DFT results

Within r2SCAN, Ca3Zn2Ga (P-3m1, no. 164) is found to have a ΔH_f of -0.3 eV atom⁻¹. Within SevenNet-0 (machine-learned potential), Mg8SSe7 (P3m1) is found to have a ΔH_f of -1.3 eV atom⁻¹.